Computed values

When V2Ti2O7 (space group #227) (on the lattice of Al2Ti2O7) is calculated with rSCAN, the net spin moment is 0.4 Bohr magnetons per atom.
When C5H5BrIN (space group P21/m) is calculated with PET-MAD-S 1.6+D3(BJ) (machine-learned potential), the lowest zone-centre optic mode frequency (negative when imaginary) is 25.72 cm^-1.